Computed values

[HSE12] body-centered cubic vanadium metal(111) surface, film 16.2 angstroms in thickness: mean density of states in a window of roughly ±0.2 eV centred on EF = 0.870 states/eV per atom
[OFR2] InCuO₃ (R3m, #160): mean density of states in a window of roughly ±0.2 eV centred on EF = 0.383 states/eV per atom